## CuAgZnZrSe₄ [C2, #5]
LDA results
remark: doubtful: it includes the strain energy of another functional's geometry
formation energy referenced to the Fmm2 phases of Cu₂ZnZrSe₄ and Ag₂ZnZrSe₄: -2.627 meV atom⁻¹